Q: What does LDA give for the (100) surface of ThCo2P2 [P4/nmm] (8.0 Å film)?
A: The calculated band-gap energy is 0.00 eV.

Task: estimate the optB88-vdW result for spinel Mg2VO4.
Answer: electronic DOS in a window of about ±0.4 eV centered on the Fermi energy 0.370 states/eV per atom, spin polarization ratio near the Fermi energy 99.88 % and largest local spin magnetic moment μ_spin 0.944 μB

Q: What does PBEsol+DMFT give for B6 Hf1 Nb1 Sc1 [P-6m2]?
A: The largest persistent d-electron local moment in the paramagnet is 0.073 μB, the max. instantaneous d moment is 1.669 μB and the quasiparticle mass enhancement factor m*/m_b is 1.025.

Q: What does r2SCAN give for WMo2S5Te [Cm]?
A: The electron band mass is 0.64 m_e.

Q: What does HSE06 give for Al6 La1 Mn2 Y1 [Fm-3m] (remark: doubtful: it includes the strain energy of another functional's geometry)?
A: The energy of mixing ΔE_mix (reference states: LaMnAl3 and YMnAl3, both in space group Pm-3m) is 3.328 meV/atom.

Task: estimate the HSE06+D3 result for a freestanding sheet of S6 Sn2 Te1 [P-31m] (thickness of 2 layers).
Answer: nearest-neighbor distance averaged over all atoms 2.571 Å, thickness d from the bottommost to the topmost atom 9.088 Å and mean spacing of neighbouring layers 6.145 Å

Q: What does HISS give for a (001) slab of Gd1 S2 [P21/c] (11.6 Å slab)?
A: The largest local spin magnetic moment μ_spin is 7.011 μB.

Task: estimate the r2SCAN result for La2 Mg4 Pd1 Pt1 [Amm2].
Answer: electronic DOS in a window of about ±0.4 eV centered on the Fermi energy 0.539 states/eV per atom, G_H 27.60 GPa, Young's modulus (Voigt–Reuss–Hill average) 71.81 GPa, energy of mixing ΔE_mix (reference states: Mg2LaPd and Mg2LaPt, both in space group Cmcm) 0.624 meV/atom, Poisson's ratio (Voigt–Reuss–Hill average) 0.301 and polycrystalline P-wave velocity 4.038 km s⁻¹

Q: What does r2SCAN give for HfTeSCl2 [Cm] (remark: doubtful: it includes the strain energy of another functional's geometry)?
A: The formation energy from the elements is -1.43 eV per atom.

Task: estimate the r2SCAN result for a neutral P vacancy (VP) (site 4 of 4) in Hf1 P4 Zr3 [P3m1] (calculated in a cell of 32 atoms).
Answer: average nearest-neighbor outward relaxation at the defect site 0.025 Å and maximum change in position of a host atom 0.069 Å

Task: estimate the PBEsol result for Mg1 Se3 Te1 Zn3 [R3m].
Answer: electron band mass 0.11 m_e

Task: estimate the PET-OMat-S (machine-learned potential) result for Co4 Ni5 Pt1 [Amm2].
Answer: volume 11.4 Å^3/atom

Q: What does r2SCAN give for a neutral C vacancy (VC) (next to 1 Mo and 3 Si) in C8 Mo1 Si7 [I-4m2] (calculated in a cell of 32 atoms)?
A: The electronic DOS in a window of about ±0.4 eV centered on the Fermi energy is 0.126 states/eV per atom, the spin polarization ratio near the Fermi energy is 49.23 %, the total spin moment per cell is 2.827 μB and the largest local spin magnetic moment μ_spin is 1.007 μB.

Task: estimate the PBEsol result for Al-site Hg (HgAl) in Al2 Ni1 O4 [I41/amd] (1/8 substitution).
Answer: electronic DOS in a window of about ±0.4 eV centered on the Fermi energy 0.352 states/eV per atom, spin polarization ratio near the Fermi energy -86.44 %, total spin moment per cell 8.994 μB and largest local spin magnetic moment μ_spin 1.617 μB

Task: estimate the r2SCAN result for Y substituting for Ca in Ca2CoSi2O7 [P-421m] (1 in 8).
Answer: total spin moment per cell 11 μB and largest local spin magnetic moment μ_spin 2.378 μB

Q: What does HSE06 give for a sheet of V2CdCl6 [C2/m] (1 layer) (remark: not the ground state)?
A: The VBM depth below vacuum is 6.46 eV.

Task: estimate the r2SCAN result for Pt-site Co (CoPt) in Ge1 In1 Pd4 Pt1 [P4/mmm] (1/4 substitution).
Answer: total spin moment per cell 2.059 μB and largest local spin magnetic moment μ_spin 2.032 μB

Q: What does r2SCAN give for Ga-site Zn (ZnGa) in Al3 Ga2 Sn1 Sr5 [P-6m2] (1/6 substitution)?
A: The electronic DOS in a window of about ±0.4 eV centered on the Fermi energy is 0.348 states/eV per atom.

Task: estimate the PBEsol result for the (001) surface of Au4Cu4Sn [I4/m] (4.3 Å film) (remark: doubtful).
Answer: electronic DOS in a window of about ±0.2 eV centered on the Fermi energy 0.359 states/eV per atom

Q: What does HSE06 give for Nb-site Cu (CuNb) (site 2 of 2) in Ir1 Nb1 [Pmma] (1/12 substitution)?
A: The substitution energy E_sub is 1.20 eV.

Q: What does PBEsol+DMFT give for Ga-site Au (AuGa) in Heusler Co2MnGa (1/8 substitution)?
A: The largest persistent d-electron local moment in the paramagnet is 3.393 μB and the max. instantaneous d moment is 3.587 μB.

Task: estimate the HSE06 result for a neutral O vacancy in K2Sc2As2O [I4/mmm] (35-atom cell, from the pure elements) (remark: doubtful: it includes the strain energy of another functional's geometry).
Answer: E_form 6.54 eV

Task: estimate the r2SCAN+SOC result for a neutral Se self-interstitial (Se(i)) in Mg2 Pb2 Se3 Te1 [P1] (vs. pure elements, 32 atoms/cell) (remark: doubtful: it includes the strain energy of another functional's geometry).
Answer: E_form 0.03 eV

Task: estimate the PBEsol result for Cs2 F4 V1 [I4/mmm] (remark: not the ground state).
Answer: magnetization M 0.43 Bohr magnetons per atom

Q: What does r2SCAN give for La1 Ni2 O4 [I41/a]?
A: The a is 5.794 Å and the cell parameter along the c axis is 9.688 Å.

Task: estimate the HSE06 result for the (100) surface of Rb2RuCl4Br2 [I4/mmm] (3.6 Å film).
Answer: largest local spin magnetic moment μ_spin 1.571 μB

Task: estimate the HSE06 result for a neutral In vacancy (VIn) in Hf6 In2 Pt1 [P-62m] (vs. pure elements, 27 atoms/cell) (remark: doubtful: it includes the strain energy of another functional's geometry).
Answer: E_form 2.69 eV

Task: estimate the HSE06 result for In4 O9 P1 Zn4 [Cm] (distant dopant pair) (remark: doubtful: it includes the strain energy of another functional's geometry).
Answer: binding energy E_b of the defect pair (negative for attraction) -0.727 eV

Task: estimate the r2SCAN result for a neutral Mo-on-Zn antisite (MoZn) in Mo1 Zn3 [Pm-3m] (32-atom supercell, Zn-rich conditions).
Answer: E_form 1.86 eV

Task: estimate the rVV10 result for a freestanding sheet of Hf1 Te5 [Cm] (thickness of 2 layers) (remark: doubtful).
Answer: CBM depth below vacuum 4.67 eV

Task: estimate the HSEsol result for a (010) slab of Bi2 Ge2 Se5 [Cm] (8.6 Å slab).
Answer: calculated E_g (direct) 0.741 eV

Q: What does PBEsol+D3 give for Al4 As1 Ga4 N7 [Cm] (remark: doubtful: it includes the strain energy of another functional's geometry)?
A: The formation energy from the elements is -0.75 eV per atom.